Computed values

| Formula | Space group | Case | Method | Result |
|---|---|---|---|---|
| HgZn4S2Te3 | R3m | - | DFT-HSE06 | calculated smallest valence-to-conduction band gap at the same k-point 0.284 eV |
| orthorhombic V6AlGe | Amm2 | - | DFT-PBEsol | calculated bandgap energy 0.00 eV |
| tetragonal RuCo2NiSi8 | P4/mmm | +2% isotropic strain within the (001) plane | DFT-r2SCAN | ρ_ph(300 K) in the ab plane 35.99 μΩ cm; 300 K lattice-scattering resistivity along c 43.39 μΩ cm; electron-phonon mass enhancement parameter λ 1.108; electron mean free path at 300 K 3.724 nm |
| monoclinic In2AlGa3As4Sb2 | Cm | - | DFT-PBEsol | atomic volume 26.6 Å^3/atom |